First-principles data

Sr on Zr's site next to a vacancy of O in monoclinic ZrO2 in P21/c (charge -1, spin 1/2, on the O site with 3 Zr at a mean 2.09 Å, about C1 symmetry, nucleus: O with 3 Zr at 2.07 to 2.15 Å, 2.15 Å from the atom with the most spin) was studied in PBEsol on HSE06 geometries, where its Fermi contact hyperfine coupling a_iso of ¹⁷O equals -5.12 MHz, its anisotropic part b of the ¹⁷O hyperfine interaction (A∥ = a_iso + 2b) equals -1.97 MHz and its ∫(ρ↑ − ρ↓) dV over the atom's Voronoi cell equals 0.035 electrons. Within HSE06, a C dopant on an O site neighboring a Zr dopant on a Hf site (C_O–Zr_Hf) in HfO2 in Pca21, orthorhombic (charge -1, spin 1/2, on the O site with 4 Hf at a mean 2.18 Å, about C1 symmetry, nucleus: O with 3 Hf at 2.08 to 2.12 Å, 4.26 Å from the atom with the most spin) (remark: this charge is never the stable one; the electron may be partly the host's own) is found to have a Fermi contact hyperfine coupling a_iso of ¹⁷O of -10.0 MHz, an anisotropic part b of the ¹⁷O hyperfine interaction (A∥ = a_iso + 2b) of -2.79 MHz, a ¹⁷O C_Q of 1.85 MHz, a quadrupolar asymmetry parameter η_Q of 0.55, a ∫(ρ↑ − ρ↓) dV over the atom's Voronoi cell of 0.016 electrons and a s contribution to the site's PAW-sphere spin magnetisation of 0.001 electrons.